Calculated properties

Calculations on ThCr2Si2-type Co₂SmP₂ (uniaxially strained by +0.8% along [001]) with SevenNet-0 (machine-learned potential) yield a volume of 14.5 Å³/atom. With LDA, we obtain for monteponite (CdO) a density of states within about 0.2 eV of the Fermi level of 0.243 states/eV per atom and a mean Fermi velocity of 2.343 10⁵ m/s. With r²SCAN, we obtain for monoclinic Be₂Si₂P₃Sb (space group C2) a transverse speed of sound in a polycrystal of 4.520 km/s and an elastic Debye temperature of 562.4 K. With PBEsol, we obtain for monoclinic Nb₃BaO₈ (space group P2₁/m) (remark: doubtful: a missing or small moment may come from starting with too little spin, or none) a computed band gap of 0.00 eV. Calculations on triclinic C₈H₁₂Cl₄N₄O₂V₂ (space group P1̄) (external pressure of 0.5 GPa) with rVV10 yield a magnetic moment of 0.06 μB/atom. Calculations on ZrTaAl (space group P63/mmc) with PBEsol (remark: without LO-TO splitting) yield a highest zone-center phonon of 351 cm-1. With MVS, we obtain for trigonal BeCdPb₂Te₄ (space group P3m1) (remark: doubtful) an electron effective mass of 0.64 m_e. With PBEsol, we obtain for orthorhombic Co₂MgO₃ (space group Cmmm) a formation energy of -1.21 eV/atom. With SevenNet-l3i5 (machine-learned potential), we obtain for monoclinic HgPb₂S₂Cl₂ (space group C2/m) (biaxially strained by +3% in the (001) plane, cell otherwise fixed) an energy relative to the unstrained cell of 6.970 meV/atom and a mean in-plane stress, positive in tension of 1.074 GPa. With MACE-MPA-0 (machine-learned potential), we obtain for NpGa2 (space group Fd-3m) a shear modulus (Hill average) of 34.91 GPa, a Young's modulus (Hill average) of 93.01 GPa, an elastic constant C11 of 165.5 GPa, an elastic constant C12 of 55.73 GPa, an elastic constant C44 of 25.58 GPa and a Poisson's ratio (Hill average) of 0.332. With PBEsol, we obtain for tetragonal Mn₄BC (space group P4/mbm) a formation energy of -0.24 eV/atom. Measurements on CeK2F6 (P-62m) find a = 6.52, c = 3.71 Å (hexagonal). Calculations on hexagonal CeK₂F₆ (space group P6̄2m) with PBEsol yield a density of 4.066 g/cm³, a mean distance to the nearest neighbour of 2.347 Å, a lattice constant a of 6.509 Å, a lattice constant c of 3.698 Å and a mean distance from the Ce site to its 9 nearest neighbours of 2.318 Å.